First-principles data

r2SCAN predicts that a defect pair of S on the As site and a vacancy on the Ga sublattice (SAs–VGa) in gallium arsenide (GaAs) (charge -2, C3v symmetry, local vibrational mode: the only one, 2-fold degenerate) (remark: may lie within the host's longitudinal optical band) has an isotopic shift of the harmonic frequency on replacing the defect's ³²S with ³⁴S of -6.2 cm^-1.
transition-state theory on r2SCAN+rVV10 gives an isolated Nb adatom at the B-type step (triangular microfacet) on Ir(111) (remark: this method missed its lab check on barriers; the program warned about an electronic state; the prefactor is assumed, and may be tenfold off) a kex,down per path (T = 25 °C) of 87000 s⁻¹, a kex,down per path (T = 100 °C) of 2.9e+06 s⁻¹, a kex,down per path (T = 250 °C) of 1.5e+08 s⁻¹ and a kex,down per path (T = 400 °C) of 1.4e+09 s⁻¹.
binary-encounter-Bethe (BEB) theory on Hartree-Fock orbitals with an ωB97M-V threshold predicts that gaseous Cr(CO)4(NH3) (name: amminetetracarbonylchromium) (remark: not checked against measurements; its ionization threshold is unsure) has a Maxwellian electron-impact ionization rate coefficient at Te = 2 eV of 6.7e-16 m³/s, a Maxwellian electron-impact ionization rate coefficient at Te = 3 eV of 3.7e-15 m³/s, a Maxwellian electron-impact ionization rate coefficient at Te = 5 eV of 1.9e-14 m³/s and a Maxwellian electron-impact ionization rate coefficient at Te = 10 eV of 1e-13 m³/s.
rev-vdW-DF2 gives the band of the Si-O stretch of OH bonded to Si (mixed with the motion of the slab's own bonds; bend of OH bonded to Si; 5 modes per cell) at the reacting site before the step Hf-O-H* + TiCl4 → Hf-O-TiCl3* + HCl (earlier: HfCl4 binds at O-H and loses Cl as HCl, then H2O replaces the grafted group's Cl with OH, releasing HCl (three times)) on α-cristobalite SiO2(101) with 4.9 single silanols per nm² (1.6 nm² cell) (remark: not checked against measurements) an IR intensity per cell with the field normal to the surface of 320 km/mol.
transition-state theory on RPBE with PBEsol's prefactor predicts that one Mn adatom at the A step of Ru(0001), the step with a square microfacet (remark: the same calculation in r2SCAN+rVV10 missed its lab check on barriers; only a scale, as the barrier is under 3 kT) has an adatom jump rate per path on the terrace at 400 °C of 2.2e+11 s⁻¹.
r2SCAN molecular dynamics gives one impact of a neutral 25 eV Ar atom on hydroxylated monoclinic HfO2(-111), with 2.3 terminal OH, 2.3 bridging OH and 2.3 H2O per nm² (incident along the normal, aimed at a point 0.1 Å from the highest Hf atom, on a line that passes 1.78 Å from O 1.0 Å below the top and 0.10 Å from Hf 2.1 Å below the top, slab at 0 K) (remark: the total energy wasn't well conserved; one trajectory, not a mean) a highest recoil energy among the slab's oxygen atoms of 2.13 eV, a highest recoil energy among the slab's hafnium atoms of 10.88 eV and a highest recoil energy among the slab's hydrogen atoms of 0.26 eV.
r2SCAN gives a Zn atom (bonded to 5 O; to 4 O without the defect; 3.07 Å from the defect) at an O vacancy holding one H (charge +1; as H on metal; the missing O was bonded to 1 In and 3 Zn; nearest metals Zn at 1.7 Å, Zn at 2.0 Å, Zn at 2.3 Å, In at 2.8 Å and In at 3.1 Å) in amorphous InZnO_x (In/Zn = 1/2) (remark: such values missed their lab check; a learned potential made the glass; includes a lasting rearrangement of the glass) a ⁶⁷Zn quadrupole coupling C_Q (eQV_zz/h) of 15.4 MHz and an electric field gradient asymmetry parameter of 0.84.
r2SCAN ΔSCF on r2SCAN+rVV10 geometries gives a surface Zn atom (bonded to 4 O, and to F of the adsorbate; 1.2 Å below the adsorbate-free surface's top heavy atom) beside intact adsorbed BF3 on ZnO(0001) (wurtzite, hydroxylated, 5.6 bridging OH/nm²) (surface coverage 0.92 nm⁻²) (remark: its lab check passed, but had no case like this; the slab has an unscreened polarization field; a bond of the surface opens) a final-state contribution to the Zn 2p3/2 core-level shift relative to the substrate peak of 0.44 eV.